Computed values

B2GP-PLYP-D3(BJ)//ωB97X-D3(BJ) gives gaseous GeH2F2 (name: difluorogermane) a VIE of 12.90 eV.